DFT results

Ta2HfS2Se4 [P3m1] (at 3 GPa) was studied in r²SCAN+D3(BJ), where its unit-cell edge length a equals 3.432 angstrom, its cell length c equals 18.82 angstrom, its mass per unit volume equals 7.964 g cm⁻³, its mean nearest-neighbor separation equals 2.563 angstrom, its shortest Hf–neighbor distance in the first coordination shell equals 2.521 angstrom and its longest center-to-vertex distance in the Hf coordination polyhedron equals 2.525 angstrom.

Within GGA-PBEsol, KNaNb2S6 [Cm] is found to have a mean first-shell distance at the S site of 2.500 angstrom.

Within PBEsol+SOC, Sr2RuCoO6 [C2/m] is found to have an electronic DOS in a window of about ±0.2 eV centered on the Fermi energy of 0.968 states/eV per atom.

tetragonal PdF2 (started as rutile) was studied in GGA-PBEsol, where its electronic DOS in a window of about ±0.2 eV centered on the Fermi energy equals 0.785 states/eV per atom.

SrRh2SiGe [I4mm] was studied in MS1 (remark: doubtful: it includes the strain energy of another functional's geometry), where its E − E(Cm) equals -1.30 meV atom⁻¹.

Within DFT-LDA, TiAl3 [Fm-3m] is found to have a mean atomic volume of 16 Å³/atom.

MnS [P42/mnm] was studied in r²SCAN, where its magnetic moment equals 0.0 μB per atom.

Within GGA-PBEsol, Hf2Al2C3 [C2/m] is found to have a mean atomic volume of 13 Å³/atom.